Crystal, Space group, Case, Theory, Result
Fe4Ru, "Fmmm, orthorhombic", +5.4% shear strain between [001] and [100], GGA-PBEsol, mean distance to the nearest neighbour 2.359 Å; shortest distance from Fe to its first shell of neighbours 2.332 Å; longest distance from Fe to its first shell of neighbours 2.950 Å
Zn3S2Se, I-4m2, -, GGA-PBEsol, bulk modulus 76 GPa